First-principles data

HfSi2P4 in No. 166, elements: metals by r²SCAN => energy cost of the most favourable interchange of two atoms of different species 2.11 eV
HfNb3Se2 in No. 99 by r2SCAN+rVV10 => bulk elastic modulus 76 GPa